Zn2Cd2S3Se (P3m1, #156)
functional: PBEsol
hole effective mass (harmonic mean over directions): 0.327 m₀
VRH shear modulus G: 20.85 GPa
Young's modulus (Voigt–Reuss–Hill average): 56.45 GPa
elastic modulus C11: 90.19 GPa
elastic modulus C12: 48.59 GPa

Zn3MgO4 (P3m1, #156)
functional: GLLB-SC
hole effective mass (harmonic mean over directions): 0.762 m₀

Cr2LaBO6 (R32, #155)
functional: PBE
remark: not the ground state
hole effective mass (harmonic mean over directions): 2.707 m₀
highest spin moment of any atom: 2.566 Bohr magnetons

HfSnSi2O8 (Pmmm, #47)
functional: PBEsol
hole effective mass (harmonic mean over directions): 1.499 m₀

SnGe2SiO8 (C2, #5)
functional: PBEsol
hole effective mass (harmonic mean over directions): 3.210 m₀
VRH shear modulus G: 19.17 GPa
Young's modulus (Voigt–Reuss–Hill average): 39.58 GPa
Poisson's ratio (Voigt–Reuss–Hill average): 0.032
isotropic aggregate VP: 3.230 km s⁻¹

Ba2LaNbO6 (C2/m), -1% biaxial strain in the (001) plane
functional: PBEsol
remark: doubtful
hole effective mass (harmonic mean over directions): 3.506 m₀

AlGa2BN4 (Pm, #6), -3% biaxial strain in the (001) plane
functional: PBE
remark: doubtful
hole effective mass (harmonic mean over directions): 0.603 m₀

Mo4S5Se3 (P3m1, #156), +2.4% biaxial strain in the (0001) plane
functional: SCAN
remark: doubtful: the gap is so narrow that the bands may be inverted
hole effective mass (harmonic mean over directions): 0.736 m₀

Hf2CaBaO6 (Amm2, #38)
functional: LDA
remark: doubtful
hole effective mass (harmonic mean over directions): 1.745 m₀

Sn2MgCd3O8 (Pm, #6)
functional: PBEsol
remark: doubtful
hole effective mass (harmonic mean over directions): 2.842 m₀

Ti3PbSr2O9 (P4/mmm, #123), -1% biaxial strain in the (001) plane
functional: PBE
remark: doubtful
hole effective mass (harmonic mean over directions): 1.444 m₀

Al2PAs (Cm), at 6 GPa
functional: PBEsol
hole effective mass (harmonic mean over directions): 0.308 m₀

Zn4Mg3S3Se4 (Imm2, #44), -3% biaxial strain in the (001) plane
functional: vdW-DF-cx
hole effective mass (harmonic mean over directions): 0.435 m₀
strain-induced change in total energy: 8.858 meV per atom
average in-plane stress (tensile positive): -2.045 GPa

SnSiO4 (I41md)
functional: SCAN
hole effective mass (harmonic mean over directions): 1.476 m₀

HfCa6O8 (Fm-3m, #225)
functional: PBE
hole effective mass (harmonic mean over directions): 1.233 m₀

KLaTi2O6 (P4/mmm), -2.4% biaxial strain in the (001) plane
functional: PBE
remark: doubtful
hole effective mass (harmonic mean over directions): 1.148 m₀

Sr2TiSnO6 (Fm-3m), on the lattice of Ba2TiSnO6
functional: vdW-DF-C09
remark: doubtful
hole effective mass (harmonic mean over directions): 1.169 m₀

Cu2Li2NCl (Immm, #71), +0.5% biaxial strain in the (010) plane
functional: r2SCAN
hole effective mass (harmonic mean over directions): 1.509 m₀
strain-induced change in total energy: 0.154 meV per atom
average in-plane stress (tensile positive): 0.301 GPa

Ti2SrPbO6 (P4mm, #99), on the lattice of BaSrTi2O6
functional: PBEsol
remark: doubtful
hole effective mass (harmonic mean over directions): 1.568 m₀

TiSi2O6 (C222, #21), -1.5% biaxial strain in the (100) plane
functional: RPBE+U
hole effective mass (harmonic mean over directions): 2.198 m₀

Sc2InN3 (P-3m1), -1% uniaxial strain along [0001]
functional: r2SCAN+D3(BJ)
remark: doubtful
hole effective mass (harmonic mean over directions): 0.414 m₀

Ga2LiNaSe4 (C2221, #20), +1.5% uniaxial strain along [010], other dimensions held
functional: PBEsol
hole effective mass (harmonic mean over directions): 0.700 m₀
strain-induced change in total energy: 0.656 meV per atom
uniaxial normal stress (compression negative): 0.549 GPa

cubic TiSnO3 (Pm-3m, #221)
functional: PBEsol
hole effective mass (harmonic mean over directions): 0.335 m₀

MgSnSiGeN4 (Cm, #8), +1% biaxial strain in the (001) plane
functional: PBEsol
remark: doubtful
hole effective mass (harmonic mean over directions): 0.622 m₀